Formula & Case & Functional & Remark & Bond length d_N–C in the product for the bond formed in the reaction [Å] \\
\hline
a-Si$_3$N$_4$ slab carrying 4.3 F and 4.3 NH per nm² of surface & etch step (*N)SiF3 + CHF3(g) → *N(CHF2) + SiF4(g) (CHF3 breaking the last Si-N back bond; once the site has reacted with 2 HF), scission of the 1.67 Å bond at the Si with starting bonds Si-F 1.57, 1.58, 1.58 Å and Si-N 1.67 Å, in-plane cell area 1.16 nm² & r2SCAN+rVV10 & its edge-sharing tetrahedra may be unusually reactive; one patch of a glass that a learned potential made; one site of one small amorphous model; the surface is metastable, as it has a lower form & 1.39 \\